Crystal, Space group, System, Method, Remark, Resonant phonon-scattering frequency [THz]
zinc blende GaAs, -, "P_i defect, net charge +1 e", PBEsol (partly with r²SCAN force constants) + T-matrix, "not checked against measurements; the defect's scattering is probably a little low; a weak resonance can come from the cell's size; from a small supercell, whose images affect the defect strongly", 1.1
Ga1 In1 O4 Zn1, R3m, "O vacancy, ordered model, O site with 1 Ga and 3 Zn neighbors, q = 0", PBEsol (partly with r²SCAN force constants) + T-matrix, "not checked against measurements; the real, disordered material conducts heat much less well; a lower structure may have been missed; this charge state may not be the stable one", 1.9
wurtzite GaN, P63mc, "interstitial O, neutral", HSE06 (partly with r²SCAN force constants) + T-matrix, not checked against measurements, 2.4
β-Si3N4, -, "Na_Si defect, net charge -3 e", PBEsol (partly with r²SCAN force constants) + T-matrix, not checked against measurements; the defect's scattering is probably a little low; a weak resonance can come from the cell's size; this method makes the pure crystal's conductivity far too high, 3.4
wurtzite AlN, P6_3mc, "Zn_Al defect, net charge -1 e", r²SCAN + T-matrix, not checked against measurements; the defect's scattering is probably a little low; a weak resonance can come from the cell's size, 4.8
4H-SiC, -, "Pt_C defect, polytype 4H, cubic (k) C lattice site, charge state q = +2", r²SCAN + T-matrix, not checked against measurements; the defect's scattering is probably a little low; a weak resonance can come from the cell's size, 1.8
diamond-cubic Ge, -, "Hf_Ge defect, uncharged defect, hafnium relaxed away from the ideal site, effectively an interstitial with an adjacent vacancy", PBEsol (partly with r²SCAN force constants) + T-matrix, "not checked against measurements; rough, as its electronic state depends on the k-points; the host's gap nearly or wholly closes in this functional; rough, as an atom is too loosely held to be harmonic; sensitive to a small gap between the defect's levels", 0.63
zinc blende InAs, -, "F_i defect, net charge -1 e", HSE06 (partly with r²SCAN force constants) + T-matrix, not checked against measurements; the defect's scattering is probably a little low; a weak resonance can come from the cell's size, 2.6